interstitial C at the coincidence interface of C54 TiSi2(001) with N-terminated wurtzite AlN(000-1), one solute atom per 0.79 nm², matched at 4:9 surface cells, rotated by 0.1°, AlN strained by 2.5% and 1.9%, with a the shortest axis and c the longest; r²SCAN (remark: not checked against measurements; an idealized interface, with no sites tried inside the AlN; the fracture surfaces are metastable; the conductor would break within itself first; includes a transfer of charge that parted faces wouldn't have); E_seg^FS, interstitial solute from bulk TiSi2 to the AlN fracture surface (negative = bound): -2.95 eV